Relaxed structures from a DFT study of an As vacancy near the interface of Al2O3 on In-terminated InAs(001)

They can include metastable forms and reference structures, such as a clean host or a free molecule. Learned potentials proposed many of the starting structures, and made any amorphous part.

A periodic cell (Al62As39H2In48O104, net moment 1 μB), relaxed in r2SCAN:
255
Lattice="12.2171 0 0 0 12.2171 0 -0.1269 -0.2775 28.9809" pbc="T T T"
In 3.29 5.444 0.016
O 10.125 10.027 0.006
In 2.697 0.176 0.32
In 8.933 6.132 0.548
In 6.299 8.746 0.5
In 11.933 9.027 0.469
In 6.16 2.986 0.601
In 9.211 11.844 0.627
As 1.371 4.199 1.438
As 4.426 7.326 1.639
As 1.437 10.581 1.77
As 10.711 1.344 1.904
As 4.396 1.495 1.861
As 7.386 10.606 1.989
As 7.532 4.578 2.123
As 10.621 7.416 2.061
In 0.051 5.804 3.24
In 2.969 8.963 3.206
In 2.834 3.01 3.326
In 9.131 2.929 3.382
In 9.034 9.037 3.394
In -0.005 12.061 3.44
In 5.871 12.149 3.441
In 5.877 6.04 3.483
As 1.465 7.447 4.808
As 1.451 1.428 4.938
As 7.514 1.419 4.886
As 10.68 4.431 4.892
As 4.365 4.458 4.939
As 7.483 7.553 4.934
As 4.407 10.496 4.872
As 10.588 10.56 4.906
In 9.057 5.968 6.347
In 5.953 2.928 6.415
In 12.116 8.97 6.361
In 2.938 12.059 6.42
In 9.026 12.081 6.416
In 12.116 2.909 6.474
In 2.91 6.006 6.492
In 5.983 9.065 6.46
As 10.548 1.389 7.95
As 7.508 4.468 7.899
As 10.564 7.476 7.919
As 1.391 10.537 7.919
As 4.414 1.404 7.967
As 1.387 4.455 8.014
As 4.49 7.513 7.987
As 7.495 10.597 7.996
In 9.045 2.971 9.431
In 12.113 12.104 9.448
In 5.936 -0.092 9.509
In 5.996 5.942 9.505
In 12.031 5.949 9.52
In 9.021 8.986 9.452
In 2.978 9.088 9.459
In 2.863 2.897 9.56
As 1.442 7.508 10.886
As 10.614 10.529 10.947
As 7.456 1.534 10.991
As 4.489 4.368 11.035
As 7.507 7.483 11.03
As 1.233 1.443 11.115
As 10.479 4.441 11.066
As 4.402 10.646 11.07
In 8.775 11.885 12.19
In 2.878 5.926 12.42
In 0.018 9.042 12.456
In 5.918 8.994 12.504
In 2.845 -0.018 12.605
In 8.989 5.966 12.645
In 5.999 2.953 12.732
In 11.707 2.784 12.784
As 10.825 7.428 13.878
As 1.361 4.345 13.963
As 4.305 7.494 13.955
As 7.491 10.564 13.973
As 1.281 10.684 14.093
As 4.435 1.383 14.226
As 7.538 4.434 14.305
In 9.115 2.297 15.246
In 9.296 9.109 15.175
In 3.164 3.294 15.522
In 0.043 5.928 15.54
In 5.759 5.977 15.63
In 2.883 9.199 15.573
H 8.268 7.694 15.657
In 5.89 11.881 15.69
O 7.367 1.207 15.9
In 11.777 11.829 15.941
O 4.742 10.084 16.108
O 11.06 9.817 16.281
O 4.01 5.012 16.49
O 10.999 5.093 16.835
O 6.399 7.538 16.902
O 1.416 6.723 16.989
O 3.794 7.704 17.173
Al 5.183 8.76 17.206
O 1.257 0.063 17.252
O 2.412 2.623 17.35
O 8.995 2.597 17.334
O 8.34 9.782 17.252
O 1.787 9.62 17.523
Al 3.057 6.102 17.576
O 9.771 7.699 17.606
Al 7.979 8.034 17.558
Al 7.345 1.342 17.674
O 8.206 5.314 17.746
Al 9.847 5.932 17.747
O 11.502 1.694 17.757
O 6.046 0.096 17.88
Al 0.986 1.661 17.943
Al 10.766 9.155 17.871
Al 1.35 8.065 18.15
O 8.695 0.43 18.428
Al 1.905 11.144 18.412
Al 8.271 3.745 18.46
Al 8.703 10.926 18.515
O 6.772 2.773 18.645
O 5.754 9.638 18.582
Al 10.012 1.715 18.685
O 10.469 10.653 18.791
O 12.022 8.444 18.939
O 3.478 11.48 18.938
Al 2.97 3.148 18.964
O 2.64 4.884 18.956
Al 5.157 11.255 18.967
O 2.425 7.353 19.339
O 7.584 7.691 19.294
O 5.566 5.112 19.392
O 10.021 5.868 19.493
O 1.626 2.137 19.605
O 9.236 3.02 19.792
Al 6.392 6.501 19.888
O 8.073 10.207 19.946
O 0.817 11.522 19.896
Al 5.862 3.519 19.992
O 4.279 2.638 20.059
Al 6.598 9.156 20.176
Al 11.223 11.499 20.153
O 10.646 0.928 20.289
O 5.286 7.827 20.331
Al 1.962 5.711 20.422
O 0.243 6.178 20.354
O 11.566 3.389 20.464
Al 11.146 5.036 20.536
Al 3.58 7.917 20.549
Al 11.662 7.821 20.588
O 5.586 10.797 20.749
Al 9.081 6.61 20.841
Al 0.854 2.805 21.042
O 9.915 8.154 20.967
O 7.472 6.086 21.248
O 3.002 9.428 21.235
Al 10.114 2.393 21.332
Al 1.558 -0.053 21.429
Al 8.95 9.731 21.431
O 6.728 3.581 21.543
O 3.124 6.51 21.505
O 10.632 10.532 21.524
O 3.316 0.098 21.617
O 5.949 1.09 21.645
Al 4.255 1.657 21.622
O 1.734 4.239 21.573
O 10.13 5.518 21.879
O 7.373 8.809 21.925
Al 4.116 10.67 21.9
O 0.327 8.289 21.979
O 0.849 1.409 22.108
Al 6.622 11.741 22.227
O 8.791 1.675 22.316
O 8.3 11.168 22.341
Al 1.693 9.348 22.523
O 0.866 10.943 22.479
Al 7.098 2.183 22.589
Al 7.104 5.144 22.707
O 3.843 2.708 22.916
O 11.002 2.981 22.912
O 5.302 5.163 22.989
Al 4.062 6.409 22.964
Al 11.44 10.77 23.101
O 4.851 7.921 23.157
O 5.382 10.943 23.159
Al 9.002 0.209 23.435
Al 1.523 4.59 23.354
O 0.15 5.625 23.417
Al 6.563 8.158 23.377
O 10.871 0.225 23.498
O 8.475 4.33 23.51
Al 12.085 1.708 23.645
Al 10.466 4.967 23.587
O 3.035 10.401 23.595
O 7.183 0.589 23.777
Al 0.038 7.443 23.801
Al 4.804 3.731 23.909
O 1.808 8.238 23.856
O 2.865 5.582 24.041
O 7.256 6.622 23.966
O 6.355 2.853 24.168
O 11.506 9.38 24.184
O 1.091 3.15 24.272
O 10.487 6.74 24.295
Al 4.283 11.321 24.436
O 8.96 11.352 24.943
O 4.506 0.698 25.048
O 6.598 9.088 24.958
Al 8.36 3.631 25.118
Al 2.697 9.187 25.073
O 0.649 0.908 25.234
Al 6.507 1.291 25.319
O 10.095 4.143 25.327
O 4.52 4.518 25.543
Al 7.514 10.479 25.521
Al 3.433 5.958 25.723
O 0.38 7.528 25.695
Al 7.346 6.406 25.757
O 3.589 7.76 25.781
O 4.239 10.165 25.774
O 8.193 2.014 25.892
Al 1.33 2.469 25.876
Al 12.007 9.282 25.906
Al 10.476 6.914 26.027
O 1.46 10.158 26.013
O 7.279 4.629 26.153
Al 5.231 8.442 26.163
O 6.471 11.745 26.211
O 11.408 10.928 26.424
Al 0.703 11.79 26.413
O 5.86 6.864 26.528
O 8.769 7.119 26.49
Al 9.725 11.189 26.545
Al 4.12 1.397 26.627
O 5.665 2.251 26.706
O 2.783 2.387 26.742
Al 5.686 4.049 26.767
Al 10.92 4.038 26.861
O 8.45 9.975 26.919
O 0.197 3.131 27.021
O 10.755 8.448 26.958
O 2.311 5.65 27.054
O 11.415 5.719 27.067
Al 5.137 10.985 27.11
Al 0.776 6.599 27.169
Al 8.736 1.798 27.602
O 4.067 -0.024 27.743
O 9.526 0.227 27.704
O 5.535 9.402 27.714
Al 9.106 8.578 27.761
O 10.069 2.911 27.932
O 0.97 0.365 27.996
H 9.099 5.037 28.068
O 5.032 4.267 28.395
O 0.977 7.575 28.553
O 7.557 1.592 28.844
In 11.945 2.048 28.813
O 8.012 7.74 28.927

A periodic cell (Al62As39H2In48O104, charge +1), relaxed in r2SCAN:
255
Lattice="12.2171 0 0 0 12.2171 0 -0.1269 -0.2775 28.9809" pbc="T T T"
In 3.301 5.442 0.029
In 2.7 0.176 0.329
In 6.335 8.743 0.516
In 11.957 9.028 0.504
In 6.176 2.986 0.616
In 8.97 6.133 0.558
In 9.259 11.83 0.627
As 1.394 4.19 1.445
As 4.462 7.323 1.639
As 1.473 10.579 1.782
As 10.758 1.337 1.902
As 4.415 1.494 1.868
As 7.437 10.605 1.989
As 7.569 4.579 2.118
As 10.644 7.419 2.087
In 0.102 5.812 3.235
In 3.033 8.977 3.198
In 2.875 3.025 3.337
In 9.196 2.952 3.363
In 9.078 9.06 3.425
In 5.936 12.17 3.426
In 5.93 6.053 3.48
In 0.065 12.084 3.451
As 1.526 7.46 4.782
As 4.486 10.507 4.848
As 7.605 1.43 4.855
As 10.735 4.446 4.894
As 4.428 4.468 4.937
As 7.523 7.566 4.948
As 10.655 10.595 4.91
As 1.515 1.442 4.97
In 9.133 6.007 6.346
In -0.009 9.003 6.328
In 6.068 2.954 6.368
In 3.065 12.085 6.409
In 9.118 12.133 6.423
In 12.154 2.921 6.485
In 2.976 6.039 6.463
In 6.028 9.088 6.471
As 4.63 1.376 7.934
As 7.557 4.522 7.888
As 10.62 7.568 7.886
As 1.555 10.511 7.881
As 10.598 1.434 8.006
As 1.463 4.487 7.974
As 4.519 7.547 8.007
As 7.575 10.621 7.97
In 0.019 12.045 9.336
In 3.068 2.926 9.375
In 12.118 6.049 9.415
In 9.026 3.03 9.468
In 6.053 6.003 9.494
In 9.096 9.077 9.462
In 6.144 -0.071 9.575
In 3.069 9.111 9.556
As 1.508 1.427 10.851
As 1.435 7.552 10.945
As 10.688 10.623 10.919
As 4.53 4.406 10.999
As 10.579 4.582 10.961
As 7.56 7.547 11.03
As 7.664 1.464 11.135
As 4.616 10.635 11.148
In 9.963 0.585 12.232
In 11.887 2.709 12.297
In 2.846 5.888 12.391
In 2.923 -0.041 12.48
In 12.115 9.048 12.463
In 6.045 2.954 12.619
In 9.074 6.028 12.571
In 6.084 9.003 12.678
As 1.189 4.392 13.892
As 4.339 7.433 13.913
H 7.32 9.668 13.922
As 1.447 10.582 13.984
As 10.523 7.663 14.069
As 4.283 1.52 14.15
As 7.5 4.499 14.225
As 9.779 0.108 14.768
In 9.218 9.77 15.154
In 8.533 2.353 15.347
In 2.992 3.404 15.505
In -0.052 6.035 15.519
In 2.916 9.057 15.54
In 5.705 5.999 15.667
In 12.076 11.598 15.785
In 5.253 -0.029 16.02
O 6.91 1.255 16.107
O 4.735 10.141 16.066
O 11.188 9.755 16.306
O 3.991 4.986 16.529
O 6.652 7.759 16.568
O 10.997 5.208 16.898
O 1.493 6.772 16.891
Al 5.303 8.809 17.099
O 4.031 7.616 17.151
O 8.312 9.874 17.181
O 1.206 0.043 17.27
O 2.356 2.589 17.331
O 8.839 2.574 17.381
O 9.646 7.737 17.53
O 1.777 9.574 17.487
Al 3.092 6.123 17.631
Al 7.936 8.175 17.682
O 11.433 1.75 17.769
O 8.135 5.292 17.775
Al 9.752 5.961 17.761
Al 10.758 9.128 17.85
Al 7.164 1.332 17.861
Al 0.902 1.66 17.942
O 5.824 0.162 18.111
Al 1.301 8.033 18.119
Al 1.828 11.084 18.419
O 8.575 0.433 18.495
Al 8.191 3.743 18.531
Al 8.687 10.943 18.536
O 5.778 9.627 18.556
Al 9.95 1.716 18.681
O 6.687 2.804 18.763
O 10.432 10.624 18.779
O 11.974 8.377 18.919
O 3.399 11.368 18.945
Al 2.92 3.107 18.953
O 2.598 4.846 18.952
Al 5.064 11.165 19.089
O 2.459 7.322 19.239
O 7.466 7.676 19.291
O 5.464 5.135 19.455
O 9.983 5.908 19.503
O 1.584 2.092 19.594
O 9.214 3.033 19.812
O 8.059 10.131 19.918
O 0.764 11.476 19.895
Al 6.329 6.492 19.965
O 4.206 2.622 20.093
Al 5.758 3.547 20.073
Al 6.548 9.135 20.223
Al 11.177 11.477 20.157
O 10.585 0.9 20.277
O 0.227 6.131 20.316
Al 1.932 5.633 20.434
O 5.235 7.834 20.367
O 11.546 3.349 20.456
Al 11.117 4.992 20.484
Al 3.526 7.898 20.53
Al 11.618 7.76 20.583
O 5.532 10.706 20.797
Al 9.081 6.553 20.929
Al 0.826 2.757 21.045
O 9.875 8.117 20.987
O 2.946 9.397 21.234
Al 10.091 2.369 21.344
O 7.452 6.066 21.277
Al 1.537 -0.104 21.426
Al 8.919 9.702 21.442
O 3.064 6.498 21.49
O 10.598 10.499 21.523
O 3.295 0.044 21.619
Al 4.21 1.617 21.646
O 6.681 3.578 21.58
O 1.712 4.188 21.577
O 5.913 1.063 21.655
O 10.143 5.452 21.873
O 7.348 8.784 21.942
O 0.297 8.233 21.958
Al 4.07 10.596 21.981
O 0.826 1.358 22.101
O 8.761 1.662 22.32
O 8.265 11.16 22.314
Al 6.589 11.737 22.281
Al 1.639 9.299 22.511
O 0.837 10.899 22.476
Al 7.067 2.169 22.602
Al 7.063 5.126 22.749
O 3.809 2.686 22.929
O 10.993 2.943 22.91
O 5.252 5.158 22.986
Al 4.007 6.407 22.964
O 4.814 7.917 23.138
Al 11.411 10.738 23.105
O 5.363 10.919 23.2
Al 8.979 0.187 23.434
Al 1.509 4.544 23.362
O 0.139 5.581 23.416
Al 6.523 8.14 23.398
O 10.846 0.195 23.491
O 8.456 4.315 23.517
Al 10.476 4.918 23.594
O 3.023 10.373 23.605
Al 12.074 1.669 23.651
O 7.161 0.574 23.783
Al 0.024 7.396 23.809
O 1.803 8.195 23.835
Al 4.77 3.718 23.916
O 2.839 5.55 24.044
O 7.212 6.599 23.981
O 6.323 2.837 24.17
O 11.498 9.337 24.166
O 1.073 3.106 24.27
O 10.476 6.701 24.284
Al 4.261 11.301 24.476
O 8.934 11.316 24.93
O 6.569 9.061 24.975
O 4.484 0.685 25.058
Al 8.357 3.615 25.128
Al 2.677 9.148 25.071
O 0.637 0.872 25.228
Al 6.49 1.278 25.333
O 10.095 4.112 25.323
O 4.509 4.503 25.549
Al 7.492 10.45 25.538
Al 3.412 5.929 25.731
O 0.387 7.502 25.682
Al 7.321 6.386 25.777
O 3.582 7.73 25.768
O 4.212 10.14 25.803
O 8.181 1.994 25.888
Al 1.318 2.433 25.878
Al 11.993 9.251 25.895
Al 10.45 6.882 26.018
O 1.443 10.125 25.998
O 7.269 4.608 26.159
Al 5.21 8.418 26.196
O 6.45 11.723 26.211
O 11.393 10.904 26.392
Al 0.692 11.757 26.412
O 8.751 7.097 26.483
Al 9.713 11.169 26.537
Al 4.11 1.384 26.641
O 5.842 6.841 26.558
O 5.655 2.236 26.711
O 2.772 2.375 26.741
Al 5.676 4.032 26.776
Al 10.914 4.019 26.866
O 10.74 8.42 26.922
O 8.44 9.958 26.927
O 0.189 3.108 27.017
O 2.3 5.635 27.067
O 11.41 5.701 27.054
Al 5.126 10.967 27.13
Al 0.765 6.586 27.169
Al 8.731 1.781 27.602
O 9.525 0.212 27.692
O 5.533 9.386 27.732
O 4.063 -0.034 27.755
Al 9.12 8.567 27.759
O 10.061 2.894 27.931
O 0.972 0.339 27.986
H 9.141 5.045 28.073
O 5.031 4.252 28.404
O 0.967 7.583 28.536
O 7.554 1.582 28.842
In 11.951 2.03 28.806
O 8.043 7.734 28.932
O 10.039 9.744 28.957

A periodic cell (Al62As39H2In48O104, charge +1), relaxed in r2SCAN:
255
Lattice="12.2171 0 0 0 12.2171 0 -0.1269 -0.2775 28.9809" pbc="T T T"
In 3.301 5.482 0.019
O 10.125 10.082 0.047
In 2.719 0.229 0.323
In 6.3 8.781 0.534
In 11.939 9.059 0.481
In 6.175 3.042 0.617
In 8.932 6.165 0.565
In 9.21 11.902 0.643
As 1.368 4.244 1.431
As 4.419 7.367 1.655
As 1.442 10.633 1.764
As 10.71 1.416 1.9
As 4.404 1.551 1.868
As 7.38 10.663 2.002
As 10.618 7.458 2.073
As 7.525 4.632 2.154
In 0.057 5.852 3.24
In 2.967 9.022 3.211
In 2.829 3.062 3.325
In 9.141 2.999 3.4
In 9.033 9.091 3.393
In -0.006 12.12 3.429
In 5.863 -0.015 3.453
In 5.871 6.097 3.507
As 1.459 7.507 4.809
As 1.439 1.489 4.943
As 7.525 1.471 4.879
As 10.676 4.514 4.917
As 7.479 7.618 4.949
As 4.396 10.555 4.89
As 10.584 10.622 4.9
As 4.354 4.512 4.95
In 5.982 2.997 6.391
In 9.063 6.065 6.384
In 12.111 9.034 6.352
In 2.921 12.124 6.43
In 9.014 12.128 6.417
In 12.102 2.97 6.475
In 2.911 6.081 6.487
In 5.985 9.136 6.475
As 4.486 1.431 7.932
As 10.53 1.445 7.949
As 7.513 4.536 7.909
As 1.365 10.597 7.932
As 1.367 4.541 8.004
As 4.481 7.588 7.997
As 10.523 7.635 7.966
As 7.494 10.658 8.026
In 2.967 2.989 9.412
In 8.97 2.957 9.435
In 6.016 6.037 9.495
In 12.019 6.088 9.474
In 2.96 9.156 9.466
In 11.994 12.08 9.45
In 5.966 -0.04 9.565
In 9.031 9.171 9.591
As 1.4 1.398 10.902
As 1.395 7.623 10.919
As 4.457 4.481 10.988
As 10.423 4.541 10.995
As 7.466 1.536 11.067
As 7.527 7.543 11.065
As 4.391 10.687 11.095
As 10.479 10.792 11.184
In 0.096 3.231 12.159
In 2.908 6.065 12.396
In 12.139 9.169 12.447
In 5.961 9.09 12.526
In 2.854 0.036 12.631
In 5.945 3.032 12.633
In 8.963 6.005 12.701
In 8.99 0.239 12.812
As 10.817 7.469 13.886
As 1.466 4.453 13.986
As 4.335 7.56 13.964
As 7.465 10.673 14.013
As 1.282 10.718 14.13
As 4.417 1.431 14.211
As 7.449 4.458 14.284
In 8.751 2.183 15.128
In 9.204 9.103 15.13
In -0.004 5.938 15.528
In 3.162 3.258 15.599
In 5.678 5.959 15.644
H 8.16 7.697 15.592
In 2.862 9.126 15.616
In 5.735 11.834 15.696
O 7.074 1.251 15.991
O 4.694 10.036 16.193
In 12.046 11.629 16.186
O 11.011 9.829 16.268
O 3.948 5.007 16.521
O 11.097 4.927 16.832
O 1.381 6.707 16.975
O 6.396 7.444 16.97
O 9.078 2.531 17.187
O 3.8 7.671 17.198
O 1.502 0.022 17.336
Al 5.204 8.703 17.255
O 2.324 2.63 17.403
O 8.568 9.571 17.388
O 11.499 1.24 17.53
O 9.817 7.501 17.454
O 1.653 9.564 17.479
O 8.23 5.212 17.631
Al 3.005 6.098 17.632
Al 8.025 7.823 17.558
Al 7.144 1.228 17.739
Al 9.898 5.761 17.692
Al 10.577 9.096 17.826
O 5.869 0.039 17.951
Al 0.975 1.575 17.995
Al 1.217 8.017 18.155
O 8.593 0.341 18.321
Al 8.268 3.629 18.327
Al 9.98 1.567 18.502
Al 1.941 10.998 18.476
O 6.736 2.734 18.604
O 5.92 9.579 18.57
Al 8.717 10.858 18.56
O 10.486 10.643 18.771
O 11.894 8.415 18.924
O 2.587 4.864 19.001
Al 5.174 11.106 19.043
Al 2.849 3.119 19.059
O 3.496 11.093 19.075
O 2.37 7.349 19.308
O 7.671 7.552 19.335
O 5.54 5.065 19.362
O 9.953 5.792 19.447
O 9.18 2.837 19.647
O 1.498 2.093 19.655
Al 6.359 6.436 19.897
O 0.848 11.426 19.9
Al 5.834 3.478 19.972
O 8.101 10.158 19.991
O 10.678 0.855 20.129
O 4.237 2.594 20.065
Al 11.264 11.424 20.136
O 11.522 3.414 20.159
Al 6.64 9.091 20.218
O 0.194 6.194 20.347
O 5.277 7.792 20.272
Al 11.11 5.028 20.502
Al 1.882 5.655 20.459
Al 3.558 7.867 20.51
Al 11.627 7.821 20.609
Al 9 6.624 20.725
O 5.634 10.679 20.795
O 9.89 8.135 20.959
Al 10.106 2.29 21.138
Al 0.594 2.744 21.164
O 7.43 6.063 21.266
O 3.015 9.346 21.277
Al 1.657 -0.152 21.409
O 6.732 3.549 21.511
O 3.095 6.466 21.477
Al 8.973 9.697 21.474
O 10.66 10.499 21.527
O 3.411 -0.008 21.599
O 5.986 1.039 21.602
Al 4.269 1.593 21.623
O 1.575 4.213 21.6
O 10.113 5.566 21.847
O 0.309 8.267 22.006
O 7.389 8.765 21.955
Al 4.162 10.558 21.951
O 1.069 1.297 22.126
Al 6.648 11.706 22.242
O 8.853 1.688 22.296
O 8.333 11.149 22.359
Al 7.125 2.152 22.543
O 11.326 2.697 22.459
Al 1.711 9.291 22.535
O 0.906 10.883 22.475
Al 7.073 5.133 22.713
O 3.903 2.643 22.927
Al 4.024 6.382 22.948
O 5.27 5.141 22.953
O 4.842 7.893 23.107
Al 11.482 10.738 23.099
O 5.43 10.908 23.198
Al 9.041 0.205 23.436
Al 1.405 4.598 23.368
Al 6.546 8.133 23.404
O 10.916 0.18 23.506
O 8.512 4.412 23.485
O 0.039 5.656 23.495
Al 0.007 1.564 23.579
Al 10.319 5.25 23.617
O 3.078 10.359 23.613
O 7.212 0.608 23.747
Al 0.014 7.503 23.836
Al 4.826 3.71 23.898
O 1.8 8.221 23.898
O 2.801 5.565 24.022
O 7.215 6.6 24.011
O 6.435 2.896 24.132
O 11.532 9.385 24.216
O 1.025 3.122 24.251
O 10.405 6.909 24.328
Al 4.311 11.312 24.453
O 4.542 0.7 25.032
O 6.598 9.072 24.983
O 8.968 11.364 24.95
Al 8.347 3.643 25.07
Al 2.719 9.181 25.095
O 0.741 0.851 25.205
O 10.117 4.165 25.231
Al 6.536 1.297 25.303
O 4.542 4.554 25.511
Al 7.526 10.471 25.53
Al 3.393 5.942 25.697
O 0.335 7.533 25.726
Al 1.34 2.447 25.846
Al 7.359 6.426 25.808
O 3.627 7.741 25.767
O 4.243 10.17 25.805
O 8.22 2.024 25.857
Al 12.016 9.303 25.949
O 1.475 10.14 26.047
O 7.304 4.639 26.149
Al 10.486 6.978 26.08
Al 5.249 8.436 26.218
O 6.487 11.751 26.199
O 11.422 10.956 26.44
Al 0.739 11.784 26.432
O 8.781 7.148 26.54
Al 4.143 1.422 26.601
O 5.901 6.88 26.624
Al 9.735 11.219 26.557
O 5.684 2.285 26.655
O 2.81 2.424 26.682
Al 10.937 4.039 26.778
Al 5.696 4.082 26.756
O 8.466 9.997 26.933
O 0.2 3.119 26.976
O 2.296 5.656 27.048
O 10.769 8.489 27.029
O 11.399 5.717 27.057
Al 5.152 11.01 27.122
Al 0.763 6.593 27.191
Al 8.737 1.836 27.579
O 4.087 0.017 27.737
O 9.525 0.264 27.707
O 5.546 9.432 27.742
Al 9.109 8.624 27.818
O 10.07 2.952 27.871
O 0.994 0.404 27.991
H 9.058 5.041 28.1
O 5.028 4.281 28.38
O 0.967 7.568 28.573
O 7.553 1.655 28.819
In 11.938 2.089 28.792
O 8.02 7.787 28.977
